Computed values

compound  system  method  remark  result
low-density non-crystalline InGaZnO4 (mass density 4.75 g/cm³)  O atom (bonded to 1 In, 1 Ga and 1 Zn at 1.79 to 2.11 Å), quenched, defect-free, sample ID 5  DFT-r2SCAN  such values missed their lab check; a learned potential made the glass  NQCC C_Q for ¹⁷O 5.24 MHz; EFG asymmetry parameter η 0.46
amorphous indium gallium zinc oxide with an atomic ratio of In:Ga:Zn = 10:1:1  O atom (bonded to 2 In and 1 Zn at 2.01 to 2.17 Å), quenched, defect-free, sample ID 2  HSE06 on r2SCAN geometries  such values missed their lab check; a learned potential made the glass  NQCC C_Q for ¹⁷O 3.38 MHz